DFT results

[PET-MAD-S 1.6 (machine-learned potential)] Cd3S2Se in Cc: volume = 26.4 Å3/atom
[r2SCAN] monoclinic SrMnZrN₃ in P2₁/m: theoretical energy band gap = 0.00 eV
[r2SCAN] Tl2SnFCl5 in I4mm: conduction-band effective mass = 0.55 m_0
[r2SCAN] monoclinic TiSiNbGe₃ in C2, neutral silicon-on-niobium antisite, 36-atom host supercell: mean radial displacement of the defect's first coordination shell (positive outward) = -0.006 Å, maximum displacement of a host atom from its unrelaxed position = 0.292 Å
[r2SCAN] Hf4Nb2C3N3 in P2/m, neutral C interstitial, 24-atom cell, from the pure elements: E_form = 5.24 eV
[PBEsol] monoclinic CrRu₂ in C2/m, (100)-oriented surface, 9.3 Å slab: work function Φ = 4.55 eV
[LDA] Ca2Mg3La in P4/mmm: average DOS within approximately ±0.2 eV of the Fermi level = 1.037 states/eV per atom
[HSE06] rhombohedral Li₃CuCl₄ in R3m, (11-20)-oriented surface, 3.8 Å slab: theoretical energy band gap = 5.03 eV
[SG4] hexagonal Zr₄InSiC₂ in P-6m2, neutral zirconium-on-indium antisite, 32-atom supercell, elemental reference states (remark: doubtful: it includes the strain energy of another functional's geometry): E_form = 1.26 eV
[r2SCAN] orthorhombic Ca₈Bi₃AsO₂ in Amm2: volume = 25.8 Å3/atom
[TPSS] TiAlN2 in I-42d: average DOS within approximately ±0.4 eV of the Fermi level = 0.520 states/eV per atom
[r2SCAN] Hf3ZrPd2 in P4mm, (110) surface, 9.3 Å film: work function Φ = 3.83 eV
[PET-MAD-S 1.6 (machine-learned potential)] hexagonal YPtP in P-6m2, (11-20)-oriented surface, 10.2 Å slab: specific surface energy = 1.53 J m-2
[r2SCAN+D3(BJ)-ATM] triclinic NbSe₂IBr in P-1, sulfur-on-iodine substitution, substituted fraction x = 1/6: substitution energy E_sub = 0.87 eV
[SevenNet-0+D3(BJ) (machine-learned potential)] tetragonal potassium tetrafluorobromate in I4/mcm, barium-on-potassium substitution, substituted fraction x = 1/4 (remark: doubtful: it relaxed to a cell whose proportions differ from the given one's by over 8%): substitution energy E_sub = -4.36 eV
[HSE06] monoclinic CaMnF₆ in C2/m, (100)-oriented surface, 11.7 Å slab: E_vac − E_CBM = 5.51 eV
[PBEsol] rhombohedral Ba₂PtNi in R3m, (11-20)-oriented surface, 4.3 Å slab: work function Φ = 2.74 eV
[r2SCAN] tetragonal SrCo₂Sb₂ in I4/mmm, (100)-oriented surface, 8.6 Å slab: work function Φ = 4.13 eV
[PBEsol] MnTeMoO₆, ultrathin sheet: E_vac − E_VBM = 5.79 eV
[PET-MAD-S 1.6 (machine-learned potential)] La3ScZn4 in P4/mmm, (110) surface, 9.8 Å film: specific surface energy = 0.88 J m-2
[HSE06] tetragonal In₂GeS in I-42d, (110)-oriented surface, 4.2 Å slab: theoretical energy band gap = 1.89 eV
[r2SCAN+rVV10] CaLaCo4P4 in P4/mmm, neutral Ca vacancy, 40-atom cell: average DOS within approximately ±0.4 eV of the Fermi level = 0.545 states/eV per atom, DOS spin polarization near EF = 16.07 %, net μ_spin per cell = 11.59 μ_B, max. atomic spin moment ms = 0.757 μ_B
[LMBJ] trigonal barium zinc oxysulfide in P3m1: theoretical largest spacing between adjacent energy levels near the Fermi level = 3.909 eV, theoretical energy gap between occupied and unoccupied states = 3.909 eV [lab value: BaZnOS (orthorhombic): band gap 3.9 eV]
[PBEsol] rhombohedral CoCu₆Al in R-3m: a = 4.021 Å, unit cell dimension c = 19.80 Å